DFT results

* crystalline W3AlC4 on amorphous HfSiO4 with 4.5 O/nm² between them: r²SCAN (remark: a learned potential made the glass) separated-electrode WF 4.902 eV
* amorphous Al2O3 with a largely disordered RuY metal gate, with 2 O/nm² at the interface: r²SCAN (remark: a learned potential made the glass) separated-electrode WF 3.121 eV, unrelaxed work of separation 3.397 J m⁻²
* amorphous HfO2 with an Au3Ru metal gate: r²SCAN (remark: a learned potential made the glass) separated-electrode WF 5.020 eV, unrelaxed work of separation 0.552 J m⁻²
* amorphous HfSiO4 with a crystalline OsTa metal gate, with 4.5 O/nm² at the interface: r²SCAN (remark: a learned potential made the glass) separated-electrode WF 4.881 eV, unrelaxed work of separation 2.203 J m⁻²
* amorphous Al2O3 with a Hf3Sn metal gate: r²SCAN (remark: a learned potential made the glass) separated-electrode WF 3.765 eV, unrelaxed work of separation 2.042 J m⁻²
* amorphous HfO2 with a crystalline CdW metal gate, with 7 O/nm² at the interface: r²SCAN (remark: a learned potential made the glass) separated-electrode WF 4.930 eV, unrelaxed work of separation 1.944 J m⁻²
* amorphous HfO2 with a largely disordered HfIr metal gate, with 2 O/nm² at the interface: r²SCAN (remark: a learned potential made the glass) separated-electrode WF 3.911 eV, unrelaxed work of separation 4.197 J m⁻²
* largely disordered Be3Sc on amorphous HfSiO4: r²SCAN (remark: a learned potential made the glass) separated-electrode WF 3.082 eV, unrelaxed work of separation 2.751 J m⁻²
* amorphous ZrO2 with a crystalline HfVN2 metal gate, with 7 O/nm² at the interface: r²SCAN (remark: a learned potential made the glass) separated-electrode WF 5.599 eV
* amorphous Al2O3 with a Sr3La metal gate: r²SCAN (remark: a learned potential made the glass) separated-electrode WF 2.523 eV
* amorphous Al2O3 with a crystalline Re3Ni metal gate, with 2 O/nm² at the interface: r²SCAN (remark: a learned potential made the glass) separated-electrode WF 5.273 eV, unrelaxed work of separation 1.824 J m⁻²
* amorphous HfSiO4 with a crystalline Tc3Nb metal gate: r²SCAN (remark: a learned potential made the glass) separated-electrode WF 4.419 eV, unrelaxed work of separation 1.994 J m⁻²
* amorphous HfO2 with a crystalline Ni3Rh metal gate, with 7 O/nm² at the interface: r²SCAN (remark: a learned potential made the glass) separated-electrode WF 5.703 eV, unrelaxed work of separation 2.273 J m⁻²
* crystalline Ta3Ru on amorphous HfSiO4 with 7 O/nm² between them: r²SCAN (remark: a learned potential made the glass) separated-electrode WF 4.844 eV, unrelaxed work of separation 1.644 J m⁻²
* amorphous ZrO2 with a crystalline Ni metal gate, with 2 O/nm² at the interface: r²SCAN (remark: a learned potential made the glass) separated-electrode WF 5.472 eV, unrelaxed work of separation 2.066 J m⁻²
* SbTi on amorphous Al2O3: r²SCAN (remark: a learned potential made the glass) separated-electrode WF 4.083 eV, unrelaxed work of separation 0.682 J m⁻²